Computed values

According to r²SCAN, GaIn₂NSb₂ in P3m1, #156 ((112̄0) in-plane biaxial strain of -1.5%) (remark: doubtful) has a λ_e-ph of 0.406 and a mean free path of electrons at 300 K of 5.237 nm.
At the r²SCAN level, CaZn in Pm-3m shows a λ_e-ph of 0.436 and a mean free path of electrons at 300 K of 7.559 nm.
At the r²SCAN level, Ag₃Pt₂Y in Imm2, #44 shows a λ_e-ph of 0.305 and a mean free path of electrons at 300 K of 9.057 nm.
At the r²SCAN level, LaCd₄Ba in F4̄3m, #216 (at the lattice parameters of BaMg₄La) shows a λ_e-ph of 0.778 and a mean free path of electrons at 300 K of 2.958 nm.
At the PBEsol level, ZnAg₃ in Pm3̄m, #221 shows a λ_e-ph of 0.259 and a mean free path of electrons at 300 K of 20.80 nm.
At the r²SCAN level, Ta₂ZrHfSi₂ in Cm, #8 shows a λ_e-ph of 0.369 and a mean free path of electrons at 300 K of 5.530 nm.
At the PBEsol level, La2Al3Ge in Pmm2 shows a λ_e-ph of 0.357 and a mean free path of electrons at 300 K of 5.929 nm.
At the r²SCAN level, GaNi₄Lu in F4̄3m, #216 shows a λ_e-ph of 0.415 and a mean free path of electrons at 300 K of 3.456 nm.
According to r²SCAN, Rh₂GeSb in Pmc2₁, #26 has a λ_e-ph of 0.227 and a mean free path of electrons at 300 K of 12.71 nm.
At the PBEsol level, AlZnIr₂ in Fm3̄m, #225 shows a λ_e-ph of 0.121 and a mean free path of electrons at 300 K of 38.58 nm.
At the r²SCAN level, NiCuIn in F-43m shows a λ_e-ph of 0.401 and a mean free path of electrons at 300 K of 9.913 nm.
At the r²SCAN level, Cu₂Ca in Imma, #74 shows a λ_e-ph of 0.206 and a mean free path of electrons at 300 K of 15.90 nm.
At the PBEsol level, WV3N4 in Pmm2 (on the lattice of WMo3N4) shows a λ_e-ph of 0.223 and a mean free path of electrons at 300 K of 8.052 nm.
According to r²SCAN, C54 TiGe₂ has a λ_e-ph of 0.294 and a mean free path of electrons at 300 K of 11.46 nm.
According to PBEsol, AgAl3 in Cmcm has a λ_e-ph of 0.512 and a mean free path of electrons at 300 K of 11.25 nm.
According to PBEsol, Y2AuPd in Fm-3m (on the lattice of Y2RhPd) has a λ_e-ph of 0.705 and a mean free path of electrons at 300 K of 4.354 nm.
According to r²SCAN, AgAuCaLa in F4̄3m, #216 has a λ_e-ph of 0.471 and a mean free path of electrons at 300 K of 5.317 nm.